Calculated properties

formula, space group, theory, formation energy [eV per atom]
monoclinic PdAuSe4, P2/m, r2SCAN+rVV10, -0.2